borosilicate glass with four B to 15 Si (modelled as Si30B8O72), reaction B-O + HCl → B-Cl + H-O of one molecule with one B-O bond, at the bond with the lowest transition state found
functional: r²SCAN+rVV10
remark: barely checked against measurements; the glass is a bond-switching model; probably about 0.2 eV too low, to judge by coupled cluster on molecules; the attacked bond doesn't fully break
activation barrier (from the molecule's lowest state beside the bond): 0.88 eV

non-crystalline In–Ga–Zn oxide with [In]:[Ga]:[Zn] = 1:3:2, Zn atom (bonded to 5 O; to 4 O without the defect; 3.35 Å from the defect) at an O vacancy holding two H (charge 0; as two H on metals; the missing O was bonded to 2 Ga and 2 Zn; nearest metals Zn at 1.9 Å, Ga at 2.0 Å, Ga at 2.1 Å, Zn at 2.4 Å and Zn at 3.4 Å)
functional: LAK on r²SCAN geometries
remark: such values missed their lab check; a learned potential made the glass
quadrupole coupling C_Q of ⁶⁷Zn: -23.9 MHz

molybdenum mononitride [Pnma, orthorhombic], Ar bound to the N vacancy, Ar adjacent to 6 Mo and 8 N, E_f(vacancy) included, reference states: Ar gas for the solute, pure N for the removed atom
functional: r²SCAN+rVV10 on rescaled r²SCAN geometries
remark: not checked against measurements; the defect's cell may have distorted, which slightly raises its energy
solution energy (without zero-point energy): 10.78 eV
solution energy (with zero-point energy from r2SCAN): 10.83 eV

amorphous HfO₂ on an amorphous InGaZn₄O₇ substrate, O atom (bonded to 1 Ga at 1.80 Å and 2 Zn at 1.91 to 2.00 Å; 0.8 Å from the defect's centre; 2.6 Å into the amorphous InGaZn4O7 from the interface) at an O vacancy (charge +2; 2.0 Å into the amorphous InGaZn4O7 from the interface) in a stack
functional: r²SCAN ΔSCF on HSE06 geometries
remark: atoms' shifts narrowly missed their lab check; one small model of the interface; includes a wider rearrangement of the stack; atoms move off their sites
core-level O 1s binding-energy shift (relative to the same atom without the defect): 0.31 eV